Formula & Space group & Case & Theory & Result \\
\hline
SrO₂ & C2/c & at 5 GPa & PBEsol & first-shell O bond distance (max.) 1.480 Å; ΔV/V -12.10 % \\
orthorhombic SrCuO₂ & - & -1% biaxial strain in the (010) plane & r2SCAN & first-shell O bond distance (max.) 1.948 Å; strain perpendicular to the (010) plane 0.658 % \\